Calculations on 155Gd Mössbauer spectroscopy of gadolinium scandate (P63/mmc, hexagonal) with r2SCAN yield an isomer shift against a source in SmPd3 (Gd) of 0.54 mm/s, a quadrupole coupling (Gd) of 10.92 mm/s, a field gradient Vzz (Gd) of 24.8 ×10²¹ V/m² and a field gradient's asymmetry (Gd) of 0.00.